HSE06 gives SrNiGa6 [P4/mmm, tetragonal] a calculated E_gap of 0.00 eV.
PBEsol predicts that Ru2Ni6Si3Ge [Pm] has a density of electronic states g(E) within roughly 0.4 eV on either side of the Fermi level of 0.607 states/eV per atom.
r²SCAN predicts that Hg2Cd2STe3 [Pmmm, orthorhombic] has a density of electronic states g(E) within roughly 0.2 eV on either side of the Fermi level of 0.322 states/eV per atom.
rev-vdW-DF2 gives HfMoSn2Se8 [C2/m] a volume of 24.7 Å^3/atom.
TM gives VPtSe2Te2 [P3m1, trigonal] a density of electronic states g(E) within roughly 0.2 eV on either side of the Fermi level of 0.523 states/eV per atom, a spin polarization near the Fermi level of 66.02 % and a maximum atom-resolved spin moment of 1.625 Bohr magnetons.
HSEsol gives Ti2WGe2 [P4/mbm, tetragonal] a density of electronic states g(E) within roughly 0.2 eV on either side of the Fermi level of 0.253 states/eV per atom.
MACE-MPA-0 (machine-learned potential) predicts that Sc4CoCu3 [P4/mmm, tetragonal] has a volume of 16.8 Å^3/atom.
r²SCAN predicts that IrAlO4 [I41md] has an a-axis lattice constant of 6.270 Å, a unit-cell edge length c of 5.979 Å, a ρ_calc of 8.001 g/cm3, a mean nearest-neighbor separation of 1.890 Å, a shortest Ir–X distance (X in the first shell) of 1.919 Å and a d_max from Ir to its first coordination shell of 1.979 Å.